Simulation summary

ordered SnS₀.₅Se₀.₅, two-dimensional crystal by HSE => VBM depth below vacuum 4.74 eV
TiSn₂S₄Se₂, two-dimensional crystal by r²SCAN (remark: doubtful) => VBM depth below vacuum 6.38 eV
WMoSe4, sheet, +3.6% uniaxial strain in its plane, at right angles to a shortest lattice vector by GGA-PBEsol => VBM depth below vacuum 5.32 eV
Na₂H₆SnO₆, two-dimensional crystal by HSE06@PBE => VBM depth below vacuum 7.40 eV
ordered In₀.₇₅Ga₀.₂₅Se₀.₇₅S₀.₂₅, two-dimensional crystal, -1.5% biaxial strain in its plane by DFT-LDA => VBM depth below vacuum 6.03 eV
CAsH₆F, two-dimensional crystal by GGA-PBE (remark: doubtful) => VBM depth below vacuum 6.60 eV
GeBiSbTe4, sheet by GGA-PBE (remark: doubtful) => VBM depth below vacuum 4.62 eV
ordered InTe₀.₅Se₀.₅, two-dimensional crystal by r²SCAN (remark: doubtful) => VBM depth below vacuum 5.97 eV
GeSnSe4, sheet, +0.8% biaxial strain in its plane by DFT-LDA => VBM depth below vacuum 6.12 eV
Bi₃Sb₃SeS₂Te₆, two-dimensional crystal, +0.8% biaxial strain in its plane by PBE+D3(BJ) (remark: doubtful) => VBM depth below vacuum 5.10 eV
ordered ScAsSe₀.₅S₁.₅Te, two-dimensional crystal by RPBE (remark: doubtful) => VBM depth below vacuum 5.92 eV
Sb2Se2Te, sheet by GGA-PBE (remark: doubtful) => VBM depth below vacuum 5.01 eV
GeSb₂Se₂Te₂, two-dimensional crystal, +2% uniaxial strain in its plane, at right angles to a shortest lattice vector by HSE06@PBE (remark: doubtful) => VBM depth below vacuum 4.73 eV
ordered Sb₂S₁.₅Se₁.₅, two-dimensional crystal by SCAN => VBM depth below vacuum 5.77 eV
AlCl₃ (aluminium trichloride), two-dimensional crystal by GGA-PBEsol => VBM depth below vacuum 7.88 eV
ordered SnS₁.₅Se₀.₅, two-dimensional crystal by GGA-PBEsol (remark: doubtful) => VBM depth below vacuum 5.85 eV